First-principles data

When As_N in NiCN₂ (nickel carbodiimide) (Cmcm) (1 in 16) is calculated with HSE12s, the computed gap between filled and empty levels is 2.196 eV, the net spin moment of the cell is 0.000 μB and the largest spin moment on one atom is 1.706 μB.

We ran PBEsol on Se_O in pyrite-type lead dioxide (1 in 16) and found that its computed gap between filled and empty levels is 0.000 eV.

We ran r2SCAN on neutral V_Ga (next to 4 Sb) in Ga₃In₂As₃Sb₂ (I4̄m2) (30-atom cell) and found that its computed gap between filled and empty levels is 0.000 eV.

We ran PBEsol on Pb4SSe3 (Imm2) and found that its computed gap between filled and empty levels is 0.134 eV.

We ran HSE06 on As_S in ordered HgS₀.₄Te₀.₆ (I4̄m2) (1 in 10) and found that its computed gap between filled and empty levels is 0.000 eV.

We ran rev-vdW-DF2 on neutral Baᵢ in Au₂CaBaAs₂ (P3̄m1) (24-atom cell) (remark: doubtful: a label or description may not fit the structure that was computed) and found that its computed gap between filled and empty levels is 0.072 eV.

We ran PBEsol+SOC on Gd_Ti in TiS₂ (titanium disulfide) (I4₁/amd) (1 in 8) and found that its computed gap between filled and empty levels is 0.000 eV.

When Ni_Re in ReSTe (I4̄m2) (1 in 8) is calculated with HSE06, the computed gap between filled and empty levels is 0.000 eV.

We ran HSE06+D3(BJ) on I_Se in Po₂Bi₂Se (R3̄m) (1 in 7) and found that its computed gap between filled and empty levels is 0.000 eV.

When a neutral In vacancy (site 2 of 3) in In3Ga5N8 (Pm) (32-atom cell) is calculated with PBEsol (remark: doubtful: the moment doesn't fit the electron count, so bands are partly filled on this k-mesh), the computed gap between filled and empty levels is 0.000 eV.

We ran HSE06 on Si_Ga in GaTlF₆ (R3̄) (1 in 4) and found that its computed gap between filled and empty levels is 0.000 eV.

We ran HSE06 on neutral Snᵢ in SnZrS₂Te₂ (Cm) (24-atom cell) and found that its computed gap between filled and empty levels is 0.000 eV.

We ran HSE06 on Ti substituting for Ca (11-fold site) in Ca3SiO (Imma) (16.7% Ti) and found that its computed gap between filled and empty levels is 0.000 eV, its net spin moment of the cell is 2 μB and its largest spin moment on one atom is 1.464 μB.

We ran HISS on Cd substituting for Ge in Ge2N2O (Cm) (1 in 12) and found that its computed gap between filled and empty levels is 2.428 eV, its net spin moment of the cell is 2 μB and its largest spin moment on one atom is 0.721 μB.

When O_F in NiS₆F₂ (C2/m) (1 in 8) is calculated with rVV10, the computed gap between filled and empty levels is 0.233 eV.

When Sb_As in chalcopyrite cadmium tin arsenide (1 in 16) is calculated with r2SCAN, the computed gap between filled and empty levels is 0.000 eV.